First-principles data

## Y$_3$O$_2$ (space group P$\bar{3}$m1, no. 164)
DFT-r2SCAN results
volume: 20.7 A^3/atom

## LiV$_3$N$_4$ (space group P6$_3$/mmc, no. 194)
DFT-r2SCAN results
volume: 8.6 A^3/atom

## ordered CsTaTe₁.₅S₁.₅ (space group Cm)
r2SCAN+rVV10 results
volume: 38.1 A^3/atom

## CsThIr$_4$Ge$_4$ (space group P4mm, no. 99)
DFT-r2SCAN results
volume: 22.1 A^3/atom

## LiInO2 (space group I41/amd)
DFT-HSE06 results
volume: 10.9 A^3/atom

## SrPtSiO$_5$ (space group C2/c, no. 15)
DFT-r2SCAN results
volume: 12.3 A^3/atom

## Ta$_5$Si$_8$ (space group I4/mcm, no. 140)
DFT-r2SCAN results
volume: 14.9 A^3/atom

## Nb2Mo4C5 (space group C2/m)
DFT-r2SCAN results
volume: 11.7 A^3/atom

## Ta$_2$C$_3$ (space group I$\bar{4}$3d, no. 220)
DFT-r2SCAN results
volume: 10.1 A^3/atom

## Hf$_3$Nb$_2$VGe$_3$ (space group P6$_3$/mcm, no. 193), no spin
DFT-r2SCAN results
volume: 17.3 A^3/atom

## Sr$_{15}$LaTa$_7$TcO$_{24}$N$_8$ (space group P1, no. 1)
DFT-r2SCAN results
volume: 14.7 A^3/atom

## HgAl$_4$ (space group P$\bar{3}$, no. 147)
DFT-r2SCAN results
volume: 17.8 A^3/atom

## CuMg$_{30}$AlO$_{32}$ (space group P4/mmm, no. 123)
DFT-HSE06 results
volume: 9.3 A^3/atom

## Mg$_5$Ti$_2$Nb$_2$C$_3$O$_6$ (space group P$\bar{3}$m1, no. 164)
r2SCANh results
volume: 9.9 A^3/atom

## Fe4GeAs3Te4 (space group P1)
DFT-r2SCAN results
volume: 18.1 A^3/atom

## La7Sb6 (space group R3), no spin
DFT-r2SCAN results
volume: 35.1 A^3/atom